Calculated properties

* gaseous SOF4, name: thionyl tetrafluoride: G0W0@ωB97X-D3(BJ)//ωB97X-D3(BJ) (remark: not checked against measurements) negative of the energy of occupied level 15 relative to vacuum, counted from the highest, degenerate levels grouped 39.2 eV, negative of the energy of occupied level 16 relative to vacuum, counted from the highest, degenerate levels grouped 40.7 eV